First-principles data

According to harmonic transition-state theory on r²SCAN+rVV10//rev-vdW-DF2, the reaction Mo((CH3)3CN)2(N(CH3)2)(NH2)* → Mo((CH3)3CN)2(N(CH3)2)(NH)* + H* on Mo/N-terminated β-Mo2N(001) (remark: the same calculation in rev-vdW-DF2 missed its lab check on barriers; the program warned about an electronic state) has a base-10 logarithm of the forward reaction rate constant in s⁻¹ at 200 °C of -0.8, a base-10 logarithm of the forward reaction rate constant in s⁻¹ at 300 °C of 1.7, a base-10 logarithm of the forward reaction rate constant in s⁻¹ at 400 °C of 3.4 and a 300 °C reverse rate constant per site at unit coverages, log10(k/s⁻¹) of 2.1.
At the transition-state theory on HSE06-D3(BJ)//r²SCAN+rVV10 level, the reaction N-H* + Hf(NMe2)4 → N-Hf(NMe2)3* + HNMe2 (Hf(NMe2)4 = tetrakis(dimethylamido)hafnium) at a full inhibitor layer of bis(dimethylamino)dimethylsilane (bound by SiMe2(NMe2)2 + H* → SiC4H12N* + C2H7N; 2.0 per nm²), less one molecule per cell, on OH/NH-covered β-Si$_{3}$N$_{4}$(0001), with 6.0 OH nm⁻² and 6.0 NH nm⁻² (surface cell area 1.50 nm², p = 10 Pa) (remark: not checked against measurements; an unconfirmed saddle; other bonds change too; the slab has a lower form; with estimated vibrations) shows a base-10 logarithm of the per-site net rate in s⁻¹ at 150 °C, assuming no competing reactions of -12.6, a base-10 logarithm of the per-site net rate in s⁻¹ at 250 °C, assuming no competing reactions of -10.8 and a base-10 logarithm of the per-site net rate in s⁻¹ at 350 °C, assuming no competing reactions of -9.5.